Q: What does r2SCAN give for Ba2Rh3AuSn4 (space group P-4m2, tetragonal)?
A: The occupation n_5s per Sn atom is 1.5, the normalized first moment of the occupied Sn 5s projected density of states about EF is -7.51 eV, the occupation n_5p per Sn atom is 2.8 and the normalized first moment of the occupied Sn 5p projected density of states about EF is -2.75 eV.

Task: estimate the r2SCAN result for Cs2Au3Tl (space group Pmma, orthorhombic).
Answer: minimum gold–thallium bond distance d_min 2.81 Å, first-neighbor distance r(Au–Au) 2.84 Å and minimum cesium–gold bond distance d_min 3.60 Å